Compound, Space group, System, Method, Remark, Calculated E_g [eV]
CaIrO3F, Pca21, no spin, r²SCAN, -, 0.00
TbSn3Bi5, P3m1, no spin, r2SCAN+rVV10, 4f levels left out, 0.00
orthorhombic Be1 Na2 O2, Ibam, -, HSE06, -, 5.49
tetragonal Hf3 O8 Pb1, P-42m, -, HSE06, -, 3.37